Q: What does r2SCAN+rVV10 give for the reaction Si-H + H2S → Si-SH + H2 of one molecule with one Si-H bond in amorphous SiC:H with a hydrogen content of 42 at.% (simulation cell Si40C44H60) (lowest-lying among such bonds considered) (remark: this method missed its lab check on reaction energies; the glass is a bond-switching model)?
A: The reaction energy (from the free gas and the empty glass, with the by-product removed to the gas, negative if favourable) is -0.75 eV.

Q: What does r2SCAN + T-matrix and Boltzmann transport give for Ta on C's site in 4H-SiC (P63mc) (4H polytype, quasi-cubic (k) C site, charge +3, Ta relaxed off the site, like an interstitial beside a vacancy, no free-carrier scattering, averaged over directions) (remark: this method missed its lab check on dopants that give free carriers; the defect's scattering is probably a little low)?
A: The lattice thermal conductivity at 300 K (1e17 defects/cm³) is 420 W/(m K), the lattice thermal conductivity at 300 K (1e18 defects/cm³) is 372 W/(m K), the lattice thermal conductivity at 300 K (1e19 defects/cm³) is 241 W/(m K) and the lattice thermal conductivity at 300 K (1e20 defects/cm³) is 93.6 W/(m K).

Q: What does r2SCAN give for an O atom (bonded to 3 In and 1 Zn; 2.52 Å from the defect) at an O vacancy holding one H (charge -1; as H on metal; the missing O was bonded to 4 In; nearest metals In at 1.6 Å, In at 2.0 Å, In at 2.3 Å, In at 2.7 Å and In at 3.8 Å) in a-In–Ga–Zn–O with cation ratio In:Ga:Zn = 4:1:1 (remark: such values missed their lab check; a learned potential made the glass; it may ionize in a larger cell; metals trap two of the electrons, and in HSE06 such forms are almost never as stable as charge +1)?
A: The quadrupole coupling C_Q of ¹⁷O is 3.33 MHz and the field-gradient asymmetry η is 0.34.

Q: What does ωB97X-D3(BJ) give for the pre-reaction complex of the gas-phase ligand exchange IrHF5 + BH3 → IrH2F4 + BH2F (2S + 1 = 4)?
A: The entropy at 298 K and 1 bar relative to the separated reactants is -138.7 J/(mol K), the F-H distance (additional bond between the two reactants) is 1.20 Å, the F-H Mayer bond order (additional bond between the two reactants) is 0.44, the total Hirshfeld charge on the first reactant's atoms is -0.01 e and the net spin population on the first reactant's atoms is 2.27.